Computed values

## amorphous SiO2 with 1.4 free OH per nm², ligand transfer O* + WOF4 → O-WOF3* + F*, which hands F to a top Si atom (originally bonded to 4 O), 1.45 nm² cell
r2SCAN+rVV10 results
remark: one patch of a glass that a learned potential made; the site is in a strained three-membered ring; the surface is metastable, as it has a lower form
net Bader charge on the reacting Si atom at the saddle point: 3.33 e
net Bader charge on the reacting O atom at the saddle point: -1.55 e
net Bader charge on the reacting W atom at the saddle point: 3.25 e
net Bader charge on the reacting F atom at the saddle point: -0.79 e